HISS run on (100) tetragonal MoAl4 surface (space group I4/m, tetragonal), 6.5 Å thick layer finished: average DOS within approximately ±0.2 eV of the Fermi level = 0.343 states/eV per atom
r2SCAN+SOC run on (010) orthorhombic Mg2LaPd surface (space group Cmcm, orthorhombic), 10.4 Å thick layer (remark: doubtful: it includes the strain energy of another functional's geometry) finished: specific surface energy = 1.0 J m⁻²